Q: What does r²SCAN give for Fe8 Sc1 Ti7 [Pm3̄m, No. 221]?
A: The formation energy from the elements is -0.2 eV per atom.

Q: What does r²SCAN+U give for Mn1 Mo1 O6 Y2 [P2₁/c, No. 14]?
A: The formation energy from the elements is -3.0 eV per atom.